First-principles data

## 4H-SiC in No. 186, C–Cl complex (C_Si–Cl_C), 4H polytype, charge +2, spin 1/2, on the hexagonal site of Si and the quasi-cubic site of C, about Cs symmetry, nucleus: Cl with 3 Si at 2.22 to 2.27 Å and 1 C at 2.53 Å, part of the defect, 2.53 Å from the atom with the most spin
PBEsol on HSE06 geometries results
remark: the isotropic part lacks core polarization; in a test radical the isotropic part was over 25% off the all-electron value
a_iso(³⁵Cl): 66.9 MHz
axial part b of the chlorine-35 hyperfine interaction (where A∥ = a + 2b): 0.92 MHz